Calculated properties

compound	space group	system	theory	result
Mg3Hg2ZnS6	P3m1	Li-on-Hg substitution (Li_Hg) (site 1 of 2), 1 in 6	PBE	ΔE_sub -1.06 eV
ordered CsCl0.5Br0.5	R-3m	I-on-Br substitution (I_Br), 1 in 7	PBEsol+D3(BJ)	calculated largest energy gap near the Fermi level 4.174 eV; calculated E_gap (HOMO-LUMO) 4.174 eV
LaGeSn	I-4m2	(100) surface, 6.5 Å film	r²SCAN	DOS within ~0.2 eV of EF 0.502 states/eV per atom
NaYF4	R-3m	(11-20) surface, 5.7 Å film	LDA	average distance from each atom to its closest neighbor 2.160 angstrom; separation of the closest pair of atoms 2.065 angstrom